Calculations on an O atom (bonded to 3 In and 1 Ga at 1.93 to 2.43 Å) in amorphous oxide with a metal composition of In:Ga:Zn = 3:2:1 (defect-free, melt-quenched sample 7) with HSE06 on r2SCAN geometries (remark: such values missed their lab check; a learned potential made the glass) yield a quadrupole coupling C_Q of ¹⁷O of -2.56 MHz. Calculations on an O atom (bonded to 2 In and 2 Zn; 3.56 Å from the defect) at interstitial H (charge -1; as a hydroxyl; nearest metals In at 2.3 Å, In at 2.5 Å, Zn at 2.5 Å, Zn at 2.6 Å and Zn at 2.7 Å) in amorphous oxide with a metal composition of In:Ga:Zn = 2:1:3 with HSE06 on r2SCAN geometries (remark: such values missed their lab check; a learned potential made the glass; metals trap two of the electrons, and in HSE06 such forms are almost never as stable as charge +1) yield a quadrupole coupling C_Q of ¹⁷O of 3.32 MHz. With DFT (r2SCAN), we obtain for an O atom (bonded to 3 Ga; 3.43 Å from the defect) at an O vacancy holding two H (charge +2; as one H on metal and a hydroxyl; the missing O was bonded to 3 Ga; nearest metals Ga at 1.9 Å, Ga at 2.3 Å, Ga at 2.5 Å, Ga at 2.7 Å and Ga at 2.9 Å) in amorphous Ga2O3 (remark: such values missed their lab check; a learned potential made the glass) a quadrupole coupling C_Q of ¹⁷O of 5.29 MHz and a field-gradient asymmetry η of 0.32. Calculations on an O atom (bonded to 3 In; 2.85 Å from the defect) at an O vacancy holding two H (charge +2; as one H on metal and a hydroxyl; the missing O was bonded to 3 In; nearest metals In at 2.1 Å, In at 2.1 Å, In at 2.2 Å, In at 3.0 Å and In at 3.5 Å) in amorphous oxide with a metal composition of In:Ga:Zn = 4:1:1 with LAK on r2SCAN geometries (remark: such values missed their lab check; a learned potential made the glass; the structure isn't a minimum in HSE06; the sign means little, as η is near 1) yield a quadrupole coupling C_Q of ¹⁷O of 3.26 MHz. With HSE06 on r2SCAN geometries, we obtain for an O atom (bonded to 3 In; to 3 In and 1 Ga without the defect; 2.32 Å from the defect) at an O vacancy with one H 3.0 Å away (charge +1; as H on metal; the missing O was bonded to 2 In and 2 Ga; the metals nearest to the vacant site are In at 2.2 Å, Ga at 2.4 Å, Ga at 2.4 Å, In at 2.8 Å and Ga at 3.4 Å) in a-InGaO (In:Ga = 1:1) (remark: such values missed their lab check; a learned potential made the glass; the sign means little, as η is near 1) a quadrupole coupling C_Q of ¹⁷O of -4.97 MHz. With HSE06 on r2SCAN geometries, we obtain for an O atom (bonded to 3 In at 2.06 to 2.11 Å) in amorphous In-Ga-Zn oxide (In:Ga:Zn = 10:1:1) (defect-free, quenched sample 5) (remark: such values missed their lab check; a learned potential made the glass) a quadrupole coupling C_Q of ¹⁷O of 4.26 MHz. With DFT (r2SCAN), we obtain for an O atom (bonded to 1 In and 2 Ga; 2.77 Å from the defect) at an O vacancy (charge +2; the missing O was bonded to 1 In and 2 Ga; nearest metals Ga at 2.5 Å, In at 2.7 Å, In at 3.4 Å, Ga at 3.6 Å and Ga at 3.7 Å) in a-InGaO (In:Ga = 1:5) (remark: such values missed their lab check; a learned potential made the glass; includes a lasting rearrangement of the glass) a quadrupole coupling C_Q of ¹⁷O of 6.32 MHz and a field-gradient asymmetry η of 0.27. Calculations on an O atom (bonded to 1 In and 2 Ga at 1.82 to 2.14 Å) in amorphous oxide with a metal composition of In:Ga:Zn = 2:3:1 (defect-free, melt-quenched sample 7) with HSE06 on r2SCAN geometries (remark: such values missed their lab check; a learned potential made the glass) yield a quadrupole coupling C_Q of ¹⁷O of 4.35 MHz.